First-principles data

formula, system, functional, remark, In 3d core-level binding energy shift relative to the In average in the defect-free film [eV]
amorphous InGaZnO4, "In atom (with a share of the trapped electrons; neighbours O at 2.11, 2.15 and 2.18 Å; nearest metal In at 2.84 Å; 1.31 Å from the defect) at an O vacancy (charge 0; the missing O was bonded to 3 In and 1 Zn; nearest metals In at 1.3 Å, In at 2.1 Å, Zn at 2.2 Å, In at 2.9 Å and Ga at 3.0 Å)", r2SCAN ΔSCF, not checked against measurements; a learned potential made the glass, 0.02